First-principles data

GGA-PBEsol predicts that a (001) slab of nickel hafnium silicide (Ni2HfSi) (space group Pmma, orthorhombic) (slab thickness = 6.0 Å) has a surface formation energy of 2.67 J m-2.
GGA-PBEsol gives a (0001) slab of lanthanum palladium phosphide (La2Pd6P) (~11 Å thick, indexed on the ordered crystal's axes) a workfunction of 4.30 eV.
GAM predicts that a (10-10) slab of FeCo3Ni8 intermetallic (space group P-31m, trigonal) (slab thickness = 7.4 Å) has an average DOS within approximately ±0.2 eV of the Fermi level of 1.389 states/eV per atom, a DOS spin polarization near E_F of -79.40 % and a largest local spin magnetic moment μ_spin of 2.971 μB.
HSE06 hybrid DFT predicts that a neutral Cr vacancy in CrAs2 (space group Pnn2) (36-atom cell) (remark: doubtful: the moment doesn't fit the electron count, so bands are partly filled on this k-mesh) has a theoretical energy of the lowest unoccupied state relative to the highest occupied state of 0.000 eV, a total spin magnetic moment of the cell of 2.253 μB and a largest local spin magnetic moment μ_spin of 2.965 μB.
WC predicts that a Zr dopant on a Hf site (Zr_Hf) in HfPd3 intermetallic (space group Pm-3m, cubic) (substituted fraction x = 1/8) (remark: doubtful: the average over energy may be far from the value at the Fermi level itself, and can even change the other way) has an average DOS within approximately ±0.4 eV of the Fermi level of 0.628 states/eV per atom.
DFT-LDA gives a Nb dopant on an In site (Nb_In) in wurtzite indium nitride (substituted fraction x = 1/18) a theoretical energy of the lowest unoccupied state relative to the highest occupied state of 0.000 eV.
GGA-PBEsol predicts that Ta5RhPt4 intermetallic (space group P4/mmm, tetragonal) has a volume of 15.8 Å³ per atom.
r2SCAN+D3(BJ) gives InGa5Te3Se3 (space group Cm) a conduction-band effective mass of 0.27 m_0.
r2SCAN meta-GGA predicts that PtSbSe (space group P3m1, trigonal) has a length of lattice vector a of 3.915 angstrom and a c-axis lattice parameter of 4.986 angstrom.
optB88-vdW gives Mg7Sc (space group Fm-3m) an average DOS within approximately ±0.4 eV of the Fermi level of 0.713 states/eV per atom.
GGA-PBEsol gives Hg substituting for In (site 1 of 3) in Cu4In3AlSe8 (space group P1) (1 in 6) a ΔE_sub of 0.91 eV.
GGA-PBEsol predicts that a (11-20) slab of ordered Mg0.25Zn0.75Se0.75Te0.25 (space group R3m, rhombohedral) (slab thickness = 10.3 Å) has an ionisation energy of 5.50 eV.